formula  system  functional  remark  log10 of the uptake rate ratio of Mo(110) to Si3N4 at 250 °C  log10 of the uptake rate ratio of Mo(110) to Si3N4 at 400 °C  log10 of the uptake rate ratio of Mo(110) to Si3N4 at 550 °C
bare Mo(110) versus amorphous Si3N4 with 4.3 NH2 and 4.3 NH per nm²  initial uptake of MoO2Br2 with no inhibitor, precursor at 10 Pa  transition-state theory on optB88-vdW//r2SCAN+rVV10 (no better than guessing on published processes)  r2SCAN+rVV10 missed its lab check on sticking probabilities; first steps on ideal surfaces, not a film's selectivity; one patch of a glass that a learned potential made; the slab has a lower form; this approach missed its lab check on selectivity; uptake on Mo(110) may be too high  0.0  0.0  0.1